Calculated properties

Formula; Space group; Functional; Result
NbTiWZn; P4mm; r2SCAN; "elastic stiffness C11 251 GPa; elastic stiffness C12 158 GPa; elastic stiffness C13 118 GPa; elastic stiffness C33 225 GPa; elastic stiffness C44 33.0 GPa; elastic stiffness C66 55.3 GPa"
HfZn2Zr6; P-1; r2SCAN; "elastic stiffness C44 39.2 GPa; elastic stiffness C55 21.7 GPa; elastic stiffness C66 40.7 GPa; elastic stiffness C14 6.1 GPa; elastic stiffness C15 10.7 GPa; elastic stiffness C16 -8.8 GPa"
B2Ni5Zn; Immm; r2SCAN; "elastic stiffness C11 238 GPa; elastic stiffness C12 147 GPa; elastic stiffness C13 178 GPa; elastic stiffness C22 356 GPa; elastic stiffness C23 160 GPa; elastic stiffness C33 246 GPa"
AsIrS; Pca21; r2SCAN; "elastic stiffness C11 399 GPa; elastic stiffness C12 72.4 GPa; elastic stiffness C13 73.8 GPa; elastic stiffness C22 403 GPa; elastic stiffness C23 72.6 GPa; elastic stiffness C33 401 GPa"
ClLaPo; P4/nmm; r2SCAN+rVV10; "elastic stiffness C11 88.6 GPa; elastic stiffness C12 45.9 GPa; elastic stiffness C13 40.0 GPa; elastic stiffness C33 96.2 GPa; elastic stiffness C44 27.7 GPa; elastic stiffness C66 42.6 GPa"
Ca6N5Ru; Cmcm; r2SCAN; "elastic stiffness C44 21.8 GPa; elastic stiffness C55 6.3 GPa; elastic stiffness C66 32.3 GPa"
C8H8Br2CoN4; I4122; r2SCAN+rVV10; "elastic stiffness C11 29.4 GPa; elastic stiffness C12 9.8 GPa; elastic stiffness C13 21.8 GPa; elastic stiffness C33 56.6 GPa; elastic stiffness C44 13.3 GPa; elastic stiffness C66 8.2 GPa"
Sr2SnBi2; Immm; r2SCAN+rVV10; "elastic stiffness C44 13.9 GPa; elastic stiffness C55 25.7 GPa; elastic stiffness C66 28.3 GPa"
digallium trisulfide; Cmc21; r2SCAN+rVV10; "elastic stiffness C44 5.1 GPa; elastic stiffness C55 35.8 GPa; elastic stiffness C66 15.7 GPa"
OZr4; Pm-3m; r2SCAN; "elastic stiffness C11 195 GPa; elastic stiffness C12 98.2 GPa; elastic stiffness C44 84.1 GPa"
Ag2P7; C2/m; r2SCAN; elastic stiffness C46 -4.0 GPa
HfCoB3; Cmcm; r2SCAN; "elastic stiffness C11 470 GPa; elastic stiffness C12 147 GPa; elastic stiffness C13 128 GPa; elastic stiffness C22 604 GPa; elastic stiffness C23 111 GPa; elastic stiffness C33 575 GPa"
Cu4Sn2Ti3; P-62m; r2SCAN; "elastic stiffness C11 199 GPa; elastic stiffness C12 91.9 GPa; elastic stiffness C13 96.9 GPa; elastic stiffness C33 189 GPa; elastic stiffness C44 72.6 GPa"
La2PPt7Rh; Amm2; r2SCAN; "elastic stiffness C44 52.0 GPa; elastic stiffness C55 70.6 GPa; elastic stiffness C66 73.5 GPa"
GeLa2Zn5; Cmcm; r2SCAN; "elastic stiffness C44 33.1 GPa; elastic stiffness C55 54.0 GPa; elastic stiffness C66 38.0 GPa"
Ag2Fe(BO3)2; P-1; r2SCAN+U; "elastic stiffness C44 28.9 GPa; elastic stiffness C55 29.7 GPa; elastic stiffness C66 69.4 GPa; elastic stiffness C14 4.4 GPa; elastic stiffness C15 30.1 GPa; elastic stiffness C16 14.6 GPa"
La2O9Ti3; P-1; r2SCAN; "elastic stiffness C44 47.4 GPa; elastic stiffness C55 21.9 GPa; elastic stiffness C66 50.7 GPa; elastic stiffness C14 9.3 GPa; elastic stiffness C15 9.3 GPa; elastic stiffness C16 -1.3 GPa"
Sr3PdIrO6; C2/c; r2SCAN; "elastic stiffness C44 49.2 GPa; elastic stiffness C55 61.8 GPa; elastic stiffness C66 49.7 GPa; elastic stiffness C15 -7.9 GPa; elastic stiffness C25 0.0 GPa; elastic stiffness C35 3.4 GPa"
As2LaRu2; P4/nmm; r2SCAN; "elastic stiffness C11 223 GPa; elastic stiffness C12 126 GPa; elastic stiffness C13 113 GPa; elastic stiffness C33 230 GPa; elastic stiffness C44 59.2 GPa; elastic stiffness C66 49.1 GPa"
tantalum dioxide chloride; Cmcm; r2SCAN+rVV10; "elastic stiffness C11 431 GPa; elastic stiffness C12 8.0 GPa; elastic stiffness C13 45.8 GPa; elastic stiffness C22 37.8 GPa; elastic stiffness C23 23.5 GPa; elastic stiffness C33 271 GPa"
Hf4Fe4Si7; I4/mmm; r2SCAN; "elastic stiffness C11 348 GPa; elastic stiffness C12 96.6 GPa; elastic stiffness C13 68.9 GPa; elastic stiffness C33 364 GPa; elastic stiffness C44 106 GPa; elastic stiffness C66 136 GPa"
YbAl2; Fd-3m; r2SCAN; "elastic stiffness C11 149 GPa; elastic stiffness C12 32.4 GPa; elastic stiffness C44 54.5 GPa"
Al5Ti6Zn; Cmmm; r2SCAN; "elastic stiffness C44 117 GPa; elastic stiffness C55 118 GPa; elastic stiffness C66 86.1 GPa"
Au4Ba2Ge3Mg; P-4m2; r2SCAN; "elastic stiffness C11 111 GPa; elastic stiffness C12 36.6 GPa; elastic stiffness C13 56.8 GPa; elastic stiffness C33 90.7 GPa; elastic stiffness C44 34.9 GPa; elastic stiffness C66 19.7 GPa"